Calculated properties

[EV93] Rb2NiCl5 (space group I4mm): maximum local spin moment = 0.716 Bohr magnetons
[PET-OMat-S+D3(BJ) (machine-learned potential)] monoclinic As2Se3 (space group P21/c), S substituting for Se (site 1 of 3), 1 in 24: substitution energy E_sub = -0.23 eV
[SevenNet-l3i5 (machine-learned potential)] NiAu2Zn2 (space group C2/m), (001) surface, 5.3 Å film: surface formation energy = 0.73 J/m^2
[DFT-r2SCAN] NbVO5 (space group Pnma), Hf substituting for V, 1 in 4: lattice parameter a = 12.08 Å, b lattice parameter = 5.618 Å, unit-cell edge length c = 7.046 Å, average of the 4 shortest interatomic distances from the doping site = 1.920 Å, relative variation of the volume per atom = 3.550 %
[HISS] Ni2Ag2In5Bi (space group P3m1), (11-20) slab, 4.5 Å thick (remark: doubtful): density of states within about 0.2 eV of the Fermi energy = 0.355 states/eV per atom
[AM05] Mg2SiO4 (space group Fddd), substitutional gallium on the silicon site, 1 in every 4 substituted: total spin moment per cell = 0.999 Bohr magnetons, maximum local spin moment = 0.110 Bohr magnetons
[DFT-r2SCAN] Sc2Si3 (space group Fdd2), (100) surface, 6.7 Å film: surface formation energy = 1.12 J/m^2
[DFT-r2SCAN] CaCd2 (space group P63/mmc), (10-10) slab, 15.4 Å thick: work function φ = 3.18 eV
[DFT (LDA)] Zn2Al7 (space group P-31m), substitutional cadmium on the zinc site, 1 in every 6 substituted (remark: doubtful: it includes the strain energy of another functional's geometry): substitution energy E_sub = 0.42 eV
[r2SCAN+rVV10] 6R-TaSe2 (space group R3m), substitutional lanthanum on the tantalum site (site 1 of 2), 1 in every 8 substituted (remark: doubtful: the cells may differ in a second way, such as a distortion that only some of them made, so their differences needn't come from the stated change): density of states within about 0.4 eV of the Fermi energy = 0.439 states/eV per atom
[HSE06+D3] SbAsTe3 (space group C2/m): calculated direct gap Eg,dir = 0.585 eV
[r2SCAN+SOC] ordered Rh2ZnSn0.5Si0.5 (space group P4/mmm), neutral rhodium vacancy, 32 atoms per supercell, pure elements as reference: defect formation energy = 1.34 eV